First-principles data

When a Ga vacancy near the interface of HfO2 on GaAs(110) (5.0 Å into the GaAs from interface 2, the lower (110) face of GaAs against HfO2, at a site bonded to 4 As) is calculated with hybrid DFT (HSE06) (remark: one site in one model; a metastable level; a broken-symmetry spin state; this method missed its lab check), the vertical trap level above E_V of GaAs, charge state -1 → -2 is 0.67 eV, the lattice relaxation energy following the vertical -1 → -2 transition is 0.31 eV, the vertical trap level above E_V of GaAs, charge state -2 → -1 is 0.15 eV, the lattice relaxation energy following the vertical -2 → -1 transition is 0.21 eV and the ΔQ = (Σ m_i ΔR_i²)^½ between charge states -1 and -2 is 4.0 amu^½ Å.